First-principles data

[BLYP] (001)-oriented Hf2C surface (space group Fd-3m, #227), 13.8 Å thick film (remark: doubtful: it includes the strain energy of another functional's geometry): surface energy γ = 1.61 J/m²
[PBEsol] (11-20)-oriented Nb4AlC2P surface (space group P-6m2, #187), 4.8 Å thick film: near-Fermi-level density of states (DOS, window half-width ≈ 0.2 eV) = 0.630 states/eV per atom
[LDA] In2Al3PAs4 (space group P1, #1), point defect Si_{P}, 1 out of 4 (remark: doubtful: it includes the strain energy of another functional's geometry): substitution energy = 2.09 eV
[PBEsol] Ti2PtNi2, thin film exposing the (100) face, thickness ≈ 10 Å, indices referred to the ordered cell, Pd substituted for the outermost Ni: average nearest-neighbour interatomic distance = 2.461 Å, distance between the outermost atomic planes = 8.910 Å, nearest-neighbor distance between a substituted site and the rest of the film = 2.525 Å
[MS1] Zr2PtPdCu2In2 (space group P-4m2), neutral Zr-on-Pt antisite, 32-atom cell, from the pure elements (remark: doubtful: it includes the strain energy of another functional's geometry): formation energy E_f = 3.38 eV
[HSE06] ordered Ga0.25Al0.75As (space group I-42m, #121), point defect Sn_{Al} (site 1 of 2), 1 out of 15 (remark: doubtful: it includes the strain energy of another functional's geometry): substitution energy = 2.35 eV
[SOGGA] Ti7VC2N6 (space group P1, #1), neutral point defect Vac_{Ti} (site 7 of 7), 32-site supercell: near-Fermi-level density of states (DOS, window half-width ≈ 0.4 eV) = 0.377 states/eV per atom
[PBEsol] K2OsBr6 (space group Fm-3m), S substituting for Br, 16.7% S (remark: doubtful: a missing or small moment may come from starting with too little spin, or none): degree of spin polarisation around E_F = 30.67 %, net spin magnetization integrated over the cell = 1.023 μ_B, maximum local spin moment = 0.467 μ_B
[HSE12s] Pb3Se2Te (space group P-3m1), (11-20) surface, 8.8 Å film: calculated smallest valence-to-conduction band gap at the same k-point = 1.634 eV
[r2SCAN+rVV10] ZrTa2MoS8 (space group Pmm2), neutral Mo-on-Ta antisite (site 2 of 2), 24-atom cell: average displacement of first-nearest-neighbor atoms away from the defect site = -0.028 Å, displacement d_max of the most displaced host atom = 0.029 Å
[r2SCAN+rVV10] PtSe2Br2 (space group C2/m, #12), two-dimensional (2D) nanosheet, 3 monolayers: E_vac − E_VBM = 6.27 eV
[PET-MAD-S 1.6 (machine-learned potential)] Hg3Zn3Se2Te4 (space group Pmm2): atomic volume = 29.7 Å3/atom